Calculated properties

[RPBE] N diffusion along the Σ17 (410)[001] symmetric tilt grain boundary in fcc Cu (remark: the same calculation in r2SCAN missed its lab check): migration barrier of the interstitial N (along [001]) = 0.48 eV, migration barrier of the interstitial N (along [1-40]) = 1.24 eV
[DFT (PBEsol)] N diffusion along the Σ7 (21-30)[0001] symmetric tilt grain boundary in hcp Ru (remark: the same calculation in r2SCAN missed its lab check): migration barrier of the interstitial N (along [0001]) = 0.63 eV, migration barrier of the interstitial N (along [4-510]) = 1.94 eV